Computed values

Calculations on ScMnFeCoC (Pmmm) with HSE (remark: doubtful: it includes the strain energy of another functional's geometry) yield an enthalpy of mixing ΔH_mix from the P4/mmm end members ScMnCo2C and ScMnFe2C of 50.68 meV/atom.